Calculated properties

Q: What does HSE06 on r2SCAN geometries give for an O atom (bonded to 1 In, 1 Ga and 1 Zn; to 2 In, 1 Ga and 1 Zn without the defect; 2.85 Å from the defect) at an O vacancy holding one H (charge +1; as H on metal; the missing O was bonded to 1 In, 1 Ga and 1 Zn; nearest metals Ga at 1.7 Å, Zn at 1.9 Å, In at 2.9 Å, Zn at 3.5 Å and Ga at 3.5 Å) in amorphous In-Ga-Zn oxide (In:Ga:Zn = 1:2:1) (remark: such values missed their lab check; a learned potential made the glass; includes a lasting rearrangement of the glass)?
A: The quadrupole coupling C_Q of ¹⁷O is 3.13 MHz.

Task: estimate the LC-ωPBE-D3(BJ)/SMD//B3LYP-D4 result for the aqueous oxidation of the Ge-Ge bond of GeH2(GeH3)-GeH3 (a cluster model of germanium) by H2O2 with F⁻ (3 further explicit waters, etchant at 1 mol/L, its parts already together, one-step oxidation) (remark: this method missed its lab check; the change with temperature is unreliable; ωB97M-V's barriers for Ge and SiGe are far above those from measured etch rates).
Answer: log10 of the Eyring rate per bond in s⁻¹ (80 °C, 1 mol/L of preassociated etchant) -18.1

Q: What does GGA-PBEsol give for Mo (Im-3m) (in compression along [110], other stresses relaxed)?
A: The true compressive stress (at 11% compressive strain) is 32.1 GPa, the true compressive stress (at 12% compressive strain) is 32.5 GPa, the true compressive stress (at 13% compressive strain) is 31.9 GPa and the true compressive stress (at 14% compressive strain) is 28.5 GPa.

Q: What does transition-state theory on HSE06-D3(BJ)//r2SCAN+rVV10 give for H2 adsorbed on amorphous TiO2 with 4.1 OH per nm², carrying the product of O-H* + MoF6 → O-MoF5* + HF (with that O pulled off the surface in the product's settled form) (1.46 nm² cell) (remark: not checked against measurements; one patch of a glass that a learned potential made; the precursor's own reaction is doubtful; the reference surface relaxed to a lower form)?
A: The log10 of the rate constant of molecular desorption in s⁻¹ (150 °C) is 12.1, the log10 of the rate constant of molecular desorption in s⁻¹ (250 °C) is 12.0, the log10 of the rate constant of molecular desorption in s⁻¹ (350 °C) is 11.9 and the log10 of the rate constant of molecular desorption in s⁻¹ (450 °C) is 11.8.

Task: estimate the r2SCAN+rVV10 with HSE06 band edges result for a copper interstitial defect in 3R-MoS₂ (R3m) (in the growth that favours it most, with chemical potentials relative to the elements of 0 eV for Cu) (remark: a lower state may be missing; not checked against measurements).
Answer: formation energy with Fermi level at valence band top (charge +1) 0.20 eV, formation energy with Fermi level at valence band top (charge -1) 3.12 eV and formation energy with Fermi level in mid gap 0.91 eV

Q: What does r²SCAN give for Au2TiAl (Fm-3m) (remark: not checked against measurements; the lattice has imaginary phonons at 295 K in one or more functionals)?
A: The share of the projected density of states at the Fermi level (Au p orbitals) is 3 % and the share of the projected density of states at the Fermi level (Au d orbitals) is 10 %.

Q: What does r2SCAN with semicore states give for an O atom (bonded to 1 Ga and 3 Zn at 1.90 to 2.07 Å) in amorphous InGaZnO4 of low density (4.75 g/cm³) (defect-free, quenched sample 6) (remark: such values missed their lab check; a learned potential made the glass)?
A: The quadrupole coupling C_Q of ¹⁷O is -3.22 MHz.

Task: estimate the rev-vdW-DF2 result for an ordered monolayer of the carboxylic acid C19H38O2 (R-COOH → RCOO* + H*, R = octadecyl, H* on a surface anion) on adsorbate-free monoclinic ZrO₂(-111) surface (2.25 molecules per nm², 1 per cell) (remark: not checked against measurements).
Answer: reaction energy per molecule (from the uncoated surface and the gas, negative if favourable) -3.70 eV and reaction energy per area (from the uncoated surface and the gas, negative if favourable) -8.3 eV/nm²

Q: What does r2SCAN on r2SCAN+rVV10 geometries give for one CO2 molecule in BPSG oxide with atomic ratios B/Si = 3/14 and P/Si = 2/14 (simulation cell Si₂₈B₆P₄O₇₅) (at one cell's bottleneck, in a ring of 8 Si, 1 B, 2 P and 11 O atoms, centred 1.85 Å from the nearest atom of the undisturbed glass, closest contact C to O 2.52 Å) (remark: not checked against measurements; the glass is a bond-switching model)?
A: The barrier to permeation (highest point of the easiest path through the glass, relative to the free gas) is 0.68 eV and the barrier to diffusion (highest point of the easiest path through the glass, relative to the lowest site) is 0.74 eV.

Q: What does r²SCAN give for substitutional Mn on the Rh site at the Σ3 (111)[1-10] symmetric tilt grain boundary of CsCl-type RhAl (most stable site, one solute atom per 0.61 nm²)?
A: The shortest Mn-Al distance from the solute is 2.78 Å, the shortest Mn-Rh distance from the solute is 3.07 Å, the Hirshfeld magnetic moment of the Mn solute is 3.70 μB and the Voronoi volume of the Mn solute is 16.9 Å³.

Q: What does r2SCAN+rVV10 give for the reaction Al* + F* + H(Me2amd)(g) → Al(Me2amd)* + HF(g) (Me2amd = N,N'-dimethylacetamidinate) at a top Al atom (originally bonded to 2 O and 2 F) on a-Al₂O₃ surface, F surface density 7.2 nm⁻² (1.11 nm² cell) (remark: not checked against measurements; one patch of a glass that a learned potential made; the surface is metastable, as it has a lower form)?
A: The reaction energy of the ligand's uptake is -0.25 eV.

Q: What does RPBE//r2SCAN+rVV10 give for the reaction CH3* + H* → CH4(g) (recombinative desorption) at two bonded surface atoms (Ga-CH3 and As-H) on otherwise clean GaAs(111)A-2×2 (1.66 nm² cell) (remark: r2SCAN+rVV10 missed its lab check on barriers; a higher saddle may lie on the way)?
A: The activation barrier is 1.44 eV and the reverse barrier (from the adsorbed products) is 2.28 eV.

Q: What does GGA-PBEsol give for polar orthorhombic ZrO₂ (space group 29) with a cation-site Ge fraction of 6.25% ((111) film at -2% biaxial strain, one quasi-random Zr30Ge2O64 cell, uniform polarization reversal through the tetragonal structure) (remark: the same calculation in r2SCAN+rVV10 missed its lab check; real films switch at far lower fields)?
A: The intrinsic coercive field from the path's steepest slope (forward) is 9.7 MV/cm and the intrinsic coercive field from the path's steepest slope (backward) is 10.6 MV/cm.

Q: What does r2SCAN-D4//ωB97X-D3(BJ) give for the prereaction complex for CH₃C(O)OH(g) + Si(OCH₃)(OSiH₃)₃(g) → Si(OH)(OSiH₃)₃(g) + CH₃OC(CH₃)O(g) (singlet; second reactant: a molecular model of a methoxy group; surface modeled: silica) (remark: not checked against measurements)?
A: The enthalpy at 298 K relative to the separated reactants is -45.7 kJ/mol.

Q: What does HSE06-D3(BJ)//r2SCAN+rVV10 give for the etch step (*NH)2(*O)SiF + HF(g) + H2O(g) → (*NH)2SiF2 + *OH + H2O(g) (HF breaking the Si-O back bond, with H2O as the proton's relay) on amorphous Si₂N₂O with 1.7 × 10¹⁴ NH₂/cm², 3.4 × 10¹⁴ OH/cm² and 3.4 × 10¹⁴ NH/cm² (at the Si that starts bonded to F at 1.59, O at 1.64, N at 1.69 and N at 1.71 Å, whose 1.64 Å bond breaks, 1.18 nm² cell) (remark: r2SCAN+rVV10 missed its lab check on barriers; a lower path may exist; its edge-sharing tetrahedra may be unusually reactive; one patch of a glass that a learned potential made; one site of one small amorphous model; the surface is metastable, as it has a lower form)?
A: The activation barrier (from the adsorbed state) is 2.03 eV, the transition-state energy (relative to the separated reactants) is 0.91 eV and the reverse barrier (from the adsorbed products) is 2.12 eV.

Task: estimate the rev-vdW-DF2 on r2SCAN+rVV10 geometries result for one Zr atom on free-standing monolayer 1H-MoS2 with a 21.8° tilt boundary of pentagons and heptagons, with S-S bonds (remark: not checked against measurements; a trap on the path costs more to leave; leaving the opening costs more; this method shows no barrier at that structure).
Answer: barrier to pass through the sheet from where it lands -0.01 eV

Task: estimate the rev-vdW-DF2 result for subsurface interstitial N under the Si-terminated MnP-type RhSi(011) surface (axes b < a < c, 1.3 N atoms/nm², most stable site 2.15 to 4.3 Å deep) (remark: a whole plane shifted sideways, so it may depend on the slab's size).
Answer: height of N above the clean surface's top atoms -4.23 Å, distance from N to the nearest Si 1.71 Å, distance from N to the nearest Rh 2.01 Å and Bader charge of N -1.31 e

Q: What does r2SCAN-D4//ωB97X-D3(BJ) give for the gas-phase dissociation Bi(OMe) → Bi + OCH3 (remark: not checked against measurements)?
A: The bond dissociation energy at 0 K is 2.09 eV.

Task: estimate the vdW-DF2 result for PCl3 adsorbed on bare CoSi2(111), ending in a Si-Co-Si trilayer (coverage 0.91 per nm², intact) (remark: not checked against measurements; at best metastable, as a reacted form is lower in r2SCAN+rVV10).
Answer: adsorption energy (negative if bound) -0.63 eV

Q: What does RPBE molecular dynamics give for one impact of a neutral 25 eV Ar atom on adsorbate-free monoclinic HfO₂(-111) (incident along the normal, aimed at a point 0.1 Å from the highest Hf atom, on a line that passes 1.69 Å from O at the top and 0.10 Å from Hf 0.9 Å below the top, slab at 0 K) (remark: not checked against measurements; one trajectory, not a mean)?
A: The kinetic energy of the reflected Ar is 11.60 eV and the share of its energy that the reflected Ar keeps is 46.4 %.

Task: estimate the RPBE//r2SCAN+rVV10 result for the reaction Zn* + F* + SiCl4(g) → ZnCl* + SiFCl3(g) at a top Zn atom (originally bonded to 5 F) on ZnF₂(110) facet (1.65 nm² cell) (remark: not checked against measurements).
Answer: reaction energy of the ligand's uptake -0.55 eV

Q: What does r2SCAN+rVV10 give for a free-standing Hf₀.₅Zr₀.₅O₂ slab (parent phase: polar orthorhombic Pca21, orientation: (101), cation layers: 12) (polar axis c, Hf and Zr in alternate planes, 1×2 cell, with 1 × (O²⁻ added on the positive face and O²⁻ taken off on the negative face) per 74 Å² cell) (remark: not checked against measurements)?
A: The surface stress along the cell's 5.04 Å edge (positive if tensile) is -1.39 N/m, the surface stress perpendicular to the cell's 5.04 Å edge (positive if tensile) is 4.04 N/m and the magnitude of the shear surface stress along the cell's 5.04 Å edge is 0.59 N/m.

Q: What does ωB97M-V/SMD//B3LYP-D4 give for the third intermediate in the aqueous cleavage of the Si-N bond of Si(NHSiH3)2(OH)-NHSiH3 (a cluster model of silicon nitride) by water (helped by H3PO4) (3 further explicit waters, etchant at 1 mol/L, associative path; at this point: adduct)?
A: The Si-N Wiberg bond order (bond to the leaving group) is 0.44, the intrinsic atomic orbital charge on the central Si is 1.73 e and the intrinsic atomic orbital charge on the leaving N is -0.92 e.

Task: estimate the scalar-relativistic r2SCAN result for an isolated neutral H–Zr atom pair (lowest electronic state found, spin-unrestricted).
Answer: expectation value of S² (0.05 Å apart) 8.75, expectation value of S² (0.07 Å apart) 8.75, expectation value of S² (0.1 Å apart) 8.75, expectation value of S² (0.125 Å apart) 8.75, expectation value of S² (0.15 Å apart) 8.75 and expectation value of S² (0.2 Å apart) 8.75